When rhombohedral ordered MgS0.5Se0.5 (R-3m, No. 166) ((11-20)-plane biaxial strain: +2.4%, cell clamped out of plane) is calculated with PET-OMat-S (machine-learned potential), the E_strain is 10.41 meV/atom and the mean in-plane normal stress in the tension-positive convention is 3.450 GPa.

We ran MACE-MPA-0 (machine-learned potential) on orthorhombic Ti3SrBa2O9 (Pmm2, No. 25) and found that its V/N is 13.0 Å^3/atom.